Simulation summary

diamond cubic Si (Fd-3m), Ba on Si's site by r2SCAN meta-GGA (remark: this charge state isn't settled) -> nearest-neighbour Ba–Si distance, charge state +2 3.04 Å, off-centre displacement of the Ba atom at charge +2 0.88 Å